First-principles data

According to HSE, Cr4InNiS8 (space group F-43m, No. 216) has a computed min. direct gap of 1.54 eV and a computed electronic band gap Eg with SOC included of 1.53 eV.
According to HSE, Ca6Sn2NH (space group Fm-3m) has a computed min. direct gap of 0.99 eV.
At the HSE level, AlNO2Si (space group Cc, No. 9) shows a computed min. direct gap of 6.06 eV.
According to HSE, As2BaMg6Si2 (space group R-3m, No. 166) has a computed min. direct gap of 1.77 eV.